crystal & space group & case & functional & remark & result & lab value \\
\hline
PbAgSeF & P4/nmm, no. 129 & - & r²SCAN & - & cell parameter a 4.127 angstrom; unit-cell edge length c 9.520 angstrom; mass density 8.459 g/cc; mean distance to the closest neighbouring atom 2.665 angstrom & - \\
Ni$_{7}$V & Fm$\bar{3}$m, no. 225 & - & r²SCAN & doubtful & cell parameter a 7.000 angstrom; mass density 8.943 g/cc; mean distance to the closest neighbouring atom 2.475 angstrom & - \\
geikielite (magnesium titanate) & R$\bar{3}$, no. 148 & -1.5% strain applied along the [0001] axis & HSE06 & - & cell parameter a 5.057 angstrom; unit-cell edge length c 13.66 angstrom; mass density 3.957 g/cc; mean distance to the closest neighbouring atom 1.897 angstrom; shortest Ti–neighbor distance in the first coordination shell 1.861 angstrom; d$_{max}$ from Ti to its first coordination shell 2.081 angstrom & unstrained MgTiO3 (R-3): density = 3.91 g/cm³ (single crystal, synthetic crystals, specific gravity); unstrained MgTiO3 (geikielite, R-3): a = 5.054, c = 13.905 Å (powder, 298 K, after cooling from 890 C, X-ray diffraction) \\
Pd$_{3}$Cr & I4/mmm, no. 139 & pressure: 5 GPa & r²SCAN & - & cell parameter a 3.884 angstrom; unit-cell edge length c 15.31 angstrom; mass density 10.68 g/cc; mean distance to the closest neighbouring atom 2.720 angstrom; shortest Cr–neighbor distance in the first coordination shell 2.721 angstrom; d$_{max}$ from Cr to its first coordination shell 2.747 angstrom & - \\
Li$_{2}$BaGeS$_{4}$ & I$\bar{4}$2m, no. 121 & - & PBEsol & - & cell parameter a 6.639 angstrom; unit-cell edge length c 7.996 angstrom; mass density 3.318 g/cc; mean distance to the closest neighbouring atom 2.414 angstrom & a = 6.638, c = 8.033 Å (tetragonal), density = 3.303 g/cm³ (tetragonal, X-ray density) \\
Al$_{3}$Ag$_{3}$Co$_{2}$ & P4/mmm, no. 123 & - & PBEsol & - & cell parameter a 3.017 angstrom; unit-cell edge length c 12.31 angstrom; mass density 7.740 g/cc; mean distance to the closest neighbouring atom 2.543 angstrom; shortest Al–neighbor distance in the first coordination shell 2.391 angstrom; d$_{max}$ from Al to its first coordination shell 3.299 angstrom & - \\
bismuth selenobromide & P6$_{3}$mc, no. 186 & - & HSE06+D3 & - & cell parameter a 4.134 angstrom; unit-cell edge length c 13.11 angstrom; mass density 6.295 g/cc; mean distance to the closest neighbouring atom 2.905 angstrom & BiSeBr (Pnma): density = 6.94 g/cm³ (298 K, X-ray) \\
FeCrSr$_{4}$O$_{6}$ & C2/m, no. 12 & +0.8% strain applied along the [001] axis & r²SCAN & - & cell parameter a 5.262 angstrom; lattice constant b 12.94 angstrom; unit-cell edge length c 5.307 angstrom; mass density 5.119 g/cc; mean distance to the closest neighbouring atom 2.163 angstrom; shortest Sr–neighbor distance in the first coordination shell 2.505 angstrom & - \\
Cu$_{4}$IrTa & F$\bar{4}$3m, no. 216 & - & r²SCAN & - & cell parameter a 6.704 angstrom; mass density 13.83 g/cc; mean distance to the closest neighbouring atom 2.502 angstrom & - \\
CsLuCl2Br2 & R3m & at 1 GPa & r²SCAN & - & cell parameter a 5.028 angstrom; unit-cell edge length c 26.68 angstrom; mass density 4.594 g/cc; mean distance to the closest neighbouring atom 2.849 angstrom; shortest Lu–neighbor distance in the first coordination shell 2.558 angstrom; d$_{max}$ from Lu to its first coordination shell 2.956 angstrom & - \\
Te$_{3}$As$_{4}$ & R$\bar{3}$m, no. 166 & - & r2SCAN+D3(BJ) & - & cell parameter a 3.986 angstrom; unit-cell edge length c 38.98 angstrom; mass density 6.339 g/cc; mean distance to the closest neighbouring atom 2.772 angstrom; shortest As–neighbor distance in the first coordination shell 2.604 angstrom; d$_{max}$ from As to its first coordination shell 2.966 angstrom & - \\
BaLaCuS2Se & Cmcm & +1.5% biaxial strain in the (100) plane & r²SCAN & - & cell parameter a 4.160 angstrom; lattice constant b 13.98 angstrom; unit-cell edge length c 11.28 angstrom; mass density 4.888 g/cc; mean distance to the closest neighbouring atom 2.612 angstrom; shortest La–neighbor distance in the first coordination shell 2.894 angstrom & - \\
Ca$_{2}$Sr$_{2}$SiGe & Imma, no. 74 & (001) plane strained biaxially by +3% & HSE06 & - & cell parameter a 7.207 angstrom; lattice constant b 7.207 angstrom; unit-cell edge length c 15.14 angstrom; mass density 3.007 g/cc; mean distance to the closest neighbouring atom 3.069 angstrom; shortest Ge–neighbor distance in the first coordination shell 3.058 angstrom & - \\
SnGe$_{2}$SeTe$_{2}$ & P$\bar{3}$m1, no. 164 & (11$\bar{2}$0) plane strained biaxially by +1% & r²SCAN & - & cell parameter a 4.252 angstrom; unit-cell edge length c 10.50 angstrom; mass density 6.090 g/cc; mean distance to the closest neighbouring atom 2.956 angstrom; shortest Te–neighbor distance in the first coordination shell 2.992 angstrom; d$_{max}$ from Te to its first coordination shell 3.168 angstrom & - \\
TiZrSi$_{2}$ & Pmm2, no. 25 & pressure: 3 GPa & r²SCAN & - & cell parameter a 3.722 angstrom; lattice constant b 7.549 angstrom; unit-cell edge length c 9.157 angstrom; mass density 5.041 g/cc; mean distance to the closest neighbouring atom 2.639 angstrom; shortest Ti–neighbor distance in the first coordination shell 2.579 angstrom & - \\
ZrLaN$_{2}$ & R$\bar{3}$m, no. 166 & - & r²SCAN & - & cell parameter a 3.387 angstrom; unit-cell edge length c 17.65 angstrom; mass density 7.332 g/cc; mean distance to the closest neighbouring atom 2.378 angstrom & - \\